formula; functional; D(E) averaged from about 0.4 eV below to about 0.4 eV above E_F [states/eV per atom]
A15 Nb3Ir; HSEsol; 0.465